## Cu3Sn, film, in (001) orientation,, about 10 Å thick, with indium in place of the outermost tin
optB88-vdW results
work function: 4.40 eV

## Mg2Hf2Pt3 in R-3m, no. 166, (10-11)-oriented surface, 3.9 Å thick film
MACE-MPA-0 (machine-learned potential) results
surface energy: 1.54 J/m2

## Ga2AlBN4 in P-42m, Ge substituting for B, 1 in 4
HSE06 results
remark: doubtful: the cell isn't fully relaxed
substitution energy: 2.97 eV

## CuAgSi4P6 in Cm
r2SCAN results
volume: 18.6 Å³/atom

## Fe3PtNi2 in P4/mmm, (110) surface, 5.5 Å film
HSEsol results
remark: doubtful: it includes the strain energy of another functional's geometry
surface energy: 2.32 J/m2

## HfPdAgIn in F-43m, (110) surface, 9.3 Å film
HSE06 results
remark: doubtful: it includes the strain energy of another functional's geometry
surface energy: 1.41 J/m2

## ScBi2O4I in P4/mmm, no. 123
r2SCAN results
lattice constant a: 3.821 Å
lattice constant c: 9.634 Å
density: 7.720 g/cm³
mean distance to the nearest neighbour: 2.406 Å
mean distance from Sc to its 8 nearest neighbours: 2.297 Å

## Ca3Y3P3TeS2 in Cm, no. 8
GLLB-SC results
remark: doubtful
mean electron effective mass: 0.35 m_e

## V2MoAu in P4/nmm, no. 129
PBEsol results
volume: 14.5 Å³/atom

## TaW3S5Te3 in Pm, no. 6, neutral Va_Te defect (site 1 of 3), vs. pure elements, 24 atoms/cell
BEEF-vdW results
remark: doubtful: it includes the strain energy of another functional's geometry
formation energy: 1.95 eV

## titanium trisulphide in P21/m, no. 11, Co_Ti defect, 1 of 8 replaced
rVV10 results
substitution energy: 4.36 eV

## Re2SeTe3 in P-1, no. 2, neutral Se_i defect, vs. pure elements, 36 atoms/cell
r2SCAN+rVV10 results
formation energy: 1.75 eV

## Ba2Mg6Sn3 in P-62m, (10-10) surface, 7.6 Å film
HSE06 results
remark: doubtful: it includes the strain energy of another functional's geometry
surface energy: 0.58 J/m2

## Pt5SnP in P4/mmm, no. 123, Ir_Pt defect (11-fold site), 1 of 20 replaced
PBEsol results
substitution energy: 0.18 eV

## FeIr2Rh in Pmm2, no. 25, (110)-oriented surface, 8.7 Å thick film
rev-vdW-DF2 results
remark: not the ground state; doubtful: it includes the strain energy of another functional's geometry
surface energy: 2.53 J/m2

## ScTi3 in P63/mmc, no. 194, neutral Va_Sc defect, 24-atom supercell
PBEsol results
density of states within about 0.4 eV of the Fermi level: 1.415 states/eV per atom

## La5PbSiO12 in C2, no. 5
r2SCAN results
transverse speed of sound in a polycrystal: 2.834 km/s
elastic Debye temperature: 380.0 K

## Ti3CN2 in P4/nmm, no. 129, neutral Va_N defect (site 2 of 2), vs. pure elements, 48 atoms/cell
PET-MAD-S 1.6 (machine-learned potential) results
formation energy: 2.95 eV

## TaNb6Co6 in R-3m, no. 166, (10-11)-oriented surface, 4.2 Å thick film
PBEsol results
net magnetic moment: 0.23 μB/atom

## NaHgF3 in R3c, no. 161
r2SCAN results
lattice constant a: 5.849 Å
lattice constant c: 14.88 Å

## In4Ga4P3As5 in P3m1, Al substituting for Ga (site 3 of 4), 1 in 12
SCAN+rVV10 results
remark: doubtful: it includes the strain energy of another functional's geometry
substitution energy: -0.47 eV

## Ta3O7F in Cmmm, (010) surface, 10.7 Å film
PBEsol results
calculated band gap: 2.32 eV

## Fe3CoNi6 in P21/m, no. 11
WC results
density of states within about 0.4 eV of the Fermi level: 0.855 states/eV per atom
spin polarisation near the Fermi level: -57.71 %
largest spin moment on one atom: 2.823 μB

## KNa2P in Fm-3m, no. 225, (110)-oriented surface, 5.1 Å thick film
HSE06 results
calculated smallest direct gap: 0.591 eV

## NbW2Ge2Si4 in I4mm, no. 107, (110)-oriented surface, 6.9 Å thick film
HSE06 results
remark: doubtful: it includes the strain energy of another functional's geometry
surface energy: 2.32 J/m2

## InAu2Sb in R-3m, no. 166, (11-20)-oriented surface, 6.3 Å thick film
PBEsol results
remark: doubtful: the cell's symmetry or starting geometry may have kept it from a lower structure
density of states within about 0.2 eV of the Fermi level: 0.597 states/eV per atom

## Cd5HgS2Se4 in P3, no. 143
HSE06 results
formation energy: -0.69 eV/atom

## MnFe6CoB4 in Cmm2, no. 35, neutral Co_Fe defect (next to 4 B, 1 Co, 7 Fe and 3 Mn), vs. pure elements, 36 atoms/cell
PBEsol results
formation energy: 0.06 eV

## ZnAlNO in Pca21, no. 29, C_N defect, 1 of 8 replaced
r2SCAN+D3(BJ) results
remark: doubtful
calculated widest gap near the Fermi level: 1.209 eV

## Mg4Al3GaTe4Se6 in Cm
rev-vdW-DF2 results
energy of mixing from Mg2Ga2Te2Se3 and Mg2Al2Te2Se3 in the P-3m1 structure: -0.546 meV/atom

## SrBi2O4 in C2/m, no. 12
M08-HX results
calculated widest gap near the Fermi level: 6.442 eV
calculated gap between filled and empty levels: 6.442 eV

## Pt5Ag4 in I4/mmm, no. 139, (100)-oriented surface, 8.5 Å thick film
HSE06 results
work function: 4.77 eV